Calculations on CrPSe4 (space group C2/m) with r2SCAN+rVV10 yield a number of electrons in occupied 3d states per Cr atom of 4.8, a barycentre of the filled part of the Cr 3d band referenced to the valence band edge E_v of -2.15 eV, a number of electrons in occupied 3p states per P atom of 2.9, a number of electrons in occupied 4p states per Se atom of 4.4 and a barycentre of the filled part of the Se 4p band referenced to the valence band edge E_v of -2.88 eV.
With r2SCAN, we obtain for SnNi2Gd2 (space group Cmmm) a number of electrons in occupied 5d states per Gd atom of 2.3, a Gd 5d-band center vs. E_F (occupied states) of -2.36 eV, a number of electrons in occupied 4f states per Gd atom of 7.1, a Gd 4f-band center vs. E_F (occupied states) of -5.13 eV, a number of electrons in occupied 3d states per Ni atom of 8.9 and a Ni 3d-band center vs. E_F (occupied states) of -1.87 eV.
With r2SCAN, we obtain for RuNbLa (space group P4/nmm) a number of electrons in occupied 5d states per La atom of 2.2, a La 5d-band center vs. E_F (occupied states) of -1.70 eV, a number of electrons in occupied 4f states per La atom of 0.1, a La 4f-band center vs. E_F (occupied states) of -1.58 eV, a number of electrons in occupied 4d states per Nb atom of 4.1 and a Nb 4d-band center vs. E_F (occupied states) of -2.38 eV.
Calculations on α-lithium uranyl phosphate with r2SCAN yield a number of electrons in occupied 6d states per U atom of 1.7, a barycentre of the filled part of the U 6d band referenced to the valence band edge E_v of -3.41 eV, a number of electrons in occupied 5f states per U atom of 2.6, a barycentre of the filled part of the U 5f band referenced to the valence band edge E_v of -1.69 eV, a number of electrons in occupied 3p states per P atom of 1.0 and a barycentre of the filled part of the P 3p band referenced to the valence band edge E_v of -4.93 eV.
Calculations on BiGaSc2 (space group Cmcm) with r2SCAN yield a number of electrons in occupied 6s states per Bi atom of 1.7, a Bi 6s-band center vs. E_F (occupied states) of -11.08 eV, a number of electrons in occupied 6p states per Bi atom of 3.9 and a Bi 6p-band center vs. E_F (occupied states) of -2.54 eV.
With r2SCAN+rVV10, we obtain for MgRbCsBr4 (space group P2_1/m) a number of electrons in occupied 5p states per Cs atom of 6.0, a barycentre of the filled part of the Cs 5p band referenced to the valence band edge E_v of -6.53 eV, a number of electrons in occupied 4p states per Rb atom of 6.0, a barycentre of the filled part of the Rb 4p band referenced to the valence band edge E_v of -9.16 eV, a number of electrons in occupied 4p states per Br atom of 5.7 and a barycentre of the filled part of the Br 4p band referenced to the valence band edge E_v of -1.02 eV.
Calculations on RbAgCoCl4 (space group P21/m) with r2SCAN+U+rVV10 yield a number of electrons in occupied 3p states per Cl atom of 5.6 and a barycentre of the filled part of the Cl 3p band referenced to the valence band edge E_v of -2.35 eV.
Calculations on MoZr5N6 (space group C2/m) with r2SCAN yield a number of electrons in occupied 4d states per Zr atom of 2.4, a Zr 4d-band center vs. E_F (occupied states) of -4.71 eV, a number of electrons in occupied 4d states per Mo atom of 4.8, a Mo 4d-band center vs. E_F (occupied states) of -3.24 eV, a number of electrons in occupied 2p states per N atom of 4.1 and a N 2p-band center vs. E_F (occupied states) of -5.57 eV.